Computed values

We ran rev-vdW-DF2 on a single Na adatom on monolayer MoS₂ (remark: the same calculation in r2SCAN+rVV10 missed its lab check on metal adatoms) and found that its adsorption energy referenced to the isolated gas-phase atom (negative if bound) is -1.140 eV.

We ran r²SCAN+rVV10 on one adsorbed Sn atom on the bare (100) surface of TaC (remark: this method missed its lab check on metal adatoms) and found that its adsorption energy referenced to the isolated gas-phase atom (negative if bound) is -3.617 eV.

When an individual tungsten atom adsorbed on the (0001) surface of titanium under an equibiaxial compressive strain of 1.5% is calculated with RPBE (remark: the same calculation in r2SCAN+rVV10 missed its lab check on metal adatoms; functionals disagree on its spin), the adsorption energy referenced to the isolated gas-phase atom (negative if bound) is -5.441 eV.

We ran PBEsol on a Fe monomer on Os(0001) (remark: the same calculation in r2SCAN+rVV10 missed its lab check on metal adatoms) and found that its adsorption energy referenced to the isolated gas-phase atom (negative if bound) is -5.145 eV.

When a Pd monomer on Re(0001) is calculated with RPBE (remark: the same calculation in r2SCAN+rVV10 missed its lab check on metal adatoms), the adsorption energy referenced to the isolated gas-phase atom (negative if bound) is -3.354 eV.

We ran r²SCAN+rVV10 on a single Nb adatom on monolayer MoTe₂ (remark: this method missed its lab check on metal adatoms; the adatom is metastable, as it's lower once it enters or rearranges the surface) and found that its adsorption energy referenced to the isolated gas-phase atom (negative if bound) is -2.151 eV.

We ran PBEsol on an Os monomer on Pd(111) (remark: the same calculation in r2SCAN+rVV10 missed its lab check on metal adatoms; functionals disagree on its spin) and found that its adsorption energy referenced to the isolated gas-phase atom (negative if bound) is -5.395 eV.

We ran RPBE on single Nb adatom, θ-TaN(0001) with full NH coverage in place of the next N (remark: the same calculation in r2SCAN+rVV10 missed its lab check on metal adatoms; the adatom is metastable, as it's lower once it enters or rearranges the surface; it has partly or wholly broken a bond of the surface; an idealized termination) and found that its adsorption energy referenced to the isolated gas-phase atom (negative if bound) is -6.270 eV.

We ran RPBE on a Zn monomer on W(110) (remark: the same calculation in r2SCAN+rVV10 missed its lab check on metal adatoms) and found that its adsorption energy referenced to the isolated gas-phase atom (negative if bound) is -1.175 eV.

When one adsorbed V atom on an Hf(0001) substrate is calculated with PBEsol (remark: the same calculation in r2SCAN+rVV10 missed its lab check on metal adatoms), the adsorption energy referenced to the isolated gas-phase atom (negative if bound) is -4.365 eV.

When a single Sb adatom on graphene is calculated with PBEsol (remark: not checked against measurements), the adsorption energy referenced to the isolated gas-phase atom (negative if bound) is -0.041 eV.

We ran RPBE on a single adsorbed nickel atom on (0001)-oriented ruthenium strained 3% in biaxial tension (remark: the same calculation in r2SCAN+rVV10 missed its lab check on metal adatoms) and found that its adsorption energy referenced to the isolated gas-phase atom (negative if bound) is -3.742 eV.